Within HSE06 hybrid DFT, Hf substituting for In in TlSe-type InGaTe2 (I4/mcm) (1 in 8) (remark: doubtful: it includes the strain energy of another functional's geometry) is found to have a substitutional energy of 1.8 eV.
Zn_{Co} in zirconium cobalt germanide Zr₃Co₄Ge₄ (C2/m) (on 1 of 12 sublattice sites) was studied in AM05 (remark: doubtful: it includes the strain energy of another functional's geometry), where its substitutional energy equals 0.5 eV.
Within DFT (PBEsol), Hg_{Zn} in ordered Cd₀.₇₅Zn₀.₂₅Se₀.₇₅Te₀.₂₅ (Pm) (on 1 of 4 sublattice sites) is found to have a substitutional energy of 0.8 eV.
Within r2SCAN meta-GGA, Os_{Fe} (site 1 of 3) in Fe₄OF₇ (Imm2) (on 1 of 12 sublattice sites) (remark: doubtful: it includes the strain energy of another functional's geometry) is found to have a substitutional energy of 5.2 eV.
Within optB86b-vdW, Ge_{Ni} in zirconium nickel silicide ZrNi₂Si₂ (I4/mmm) (on 1 of 10 sublattice sites) (remark: doubtful: it includes the strain energy of another functional's geometry) is found to have a substitutional energy of 2.1 eV.
Within r²SCAN+D3(BJ), Pb_{Ga} in In₅GaSe₃S₃ (P3m1) (on 1 of 4 sublattice sites) is found to have a substitutional energy of 1.5 eV.
Within DFT (PBEsol), Ge substituting for Pb in Th5Pb3 (P63/mcm) (1 in 12) is found to have a substitutional energy of -0.7 eV.
Within HSE06 hybrid DFT, C_{N} in titanium nitride Ti₂N (P3̄m1) (on 1 of 9 sublattice sites) is found to have a substitutional energy of 1.9 eV.
Within HSE06 hybrid DFT, Ga_{In} in ordered In₀.₈Al₀.₂As (I4̄) (on 1 of 16 sublattice sites) is found to have a substitutional energy of -0.1 eV.
Within r2SCAN meta-GGA, Pt_{Mo} in WC-type MoC (on 1 of 18 sublattice sites) is found to have a substitutional energy of 3.1 eV.
Ti_{Zr} (next to 1 B and 5 N) in Zr₅BN₄ (I4/m) (on 1 of 15 sublattice sites) was studied in optB88-vdW (remark: doubtful: it includes the strain energy of another functional's geometry), where its substitutional energy equals 0.5 eV.
I_{Te} in niobium telluride Nb₅Te₄ (I4/m) (on 1 of 12 sublattice sites) was studied in optB86b-vdW (remark: doubtful: it includes the strain energy of another functional's geometry), where its substitutional energy equals 1.1 eV.
Within DFT (PBEsol), Ni_{Pd} (4-fold site) in strontium platinum palladium silicide Sr₂PtPd₃Si₄ (C222) (on 1 of 9 sublattice sites) is found to have a substitutional energy of 0.5 eV.
Within HSE06 hybrid DFT, As substituting for Si (site 2 of 2) in YSi3 (I4/mmm) (1 in 24) (remark: doubtful: it includes the strain energy of another functional's geometry) is found to have a substitutional energy of 0.0 eV.
Be_{Pt} in platinum telluride PtTe (R3̄m) (on 1 of 14 sublattice sites) was studied in HSE06 hybrid DFT (remark: doubtful: it includes the strain energy of another functional's geometry), where its substitutional energy equals 1.5 eV.
Within DFT (PBEsol), Zn_{Pd} in intermetallic Pd₂AgSn (P4/mmm) (on 1 of 16 sublattice sites) is found to have a substitutional energy of 0.7 eV.
Al_{Ni} in zirconium nickel sulfide ZrNi₃S₃ (R3̄) (on 1 of 12 sublattice sites) was studied in PET-OMat-S (machine-learned potential), where its substitutional energy equals 0.0 eV.
Within rVV10, As substituting for Bi in skippenite (Bi2Se2Te) (R-3m) (1 in 14) is found to have a substitutional energy of 0.8 eV.
Ni_{Fe} (next to 2 Fe and 10 Pt) in intermetallic Fe₃Pt₅ (P2/m) (on 1 of 12 sublattice sites) was studied in MACE-MPA-0 (machine-learned potential), where its substitutional energy equals 0.3 eV.
Within DFT (PBEsol), Ge substituting for Sn in Zr3SnN (Cmcm) (1 in 6) is found to have a substitutional energy of -0.5 eV.
Within PET-OMat-S (machine-learned potential), Na_{Zr} (site 1 of 2) in hafnium zirconium tantalum nitride Hf₃Zr₄TaN₈ (R3̄m) (on 1 of 8 sublattice sites) is found to have a substitutional energy of 1.4 eV.
Within r2SCAN meta-GGA, Se_{C} in Mo₂GaC MAX phase (on 1 of 8 sublattice sites) is found to have a substitutional energy of 2.6 eV.
Within r²SCAN+rVV10, Se_{O} (2-fold site) in ordered Rb₁.₅Na₀.₅WO₄ (P3̄m1) (on 1 of 24 sublattice sites) is found to have a substitutional energy of 2.9 eV.
Within DFT (PBEsol), Cd_{Pt} in pyrite PtN₂ (on 1 of 16 sublattice sites) is found to have a substitutional energy of 2.6 eV.
Within BLYP, Ti_{Ir} in iridium oxide IrO₂ (Pa3̄) (on 1 of 16 sublattice sites) (remark: doubtful: it includes the strain energy of another functional's geometry) is found to have a substitutional energy of -6.6 eV.
Within MACE-MPA-0 (machine-learned potential), Na_{Li} in lithium lead bromide LiPbBr₃ (P2₁/m) (on 1 of 6 sublattice sites) is found to have a substitutional energy of 0.1 eV.
As substituting for Al (next to 9 Al and 5 Ru) in Ru2Al3 (I4/mmm) (1 in 27) was studied in r2SCAN meta-GGA, where its substitutional energy equals 0.6 eV.
Within r2SCAN meta-GGA, Ni_{Au} in intermetallic Sc₅Co₂Au (Fmmm) (on 1 of 4 sublattice sites) is found to have a substitutional energy of 1.3 eV.
Within PET-OMat-S (machine-learned potential), Ga_{Si} (next to 7 Hf, 1 Ni and 1 Si) in hafnium nickel silicide Hf₃NiSi₃ (C2/m) (on 1 of 18 sublattice sites) is found to have a substitutional energy of 0.7 eV.
Within DFT (PBEsol), Nb_{V} in barium vanadium sulfide Ba₂VS₄ (I4/mmm) (on 1 of 5 sublattice sites) is found to have a substitutional energy of -1.0 eV.
Al substituting for Si in Ag4Si (Cc) (1 in 6) was studied in r2SCAN meta-GGA (remark: doubtful), where its substitutional energy equals 0.0 eV.
Fe_{Si} in 3C-SiC (on 1 of 27 sublattice sites) was studied in DFT (PBEsol), where its substitutional energy equals 3.4 eV.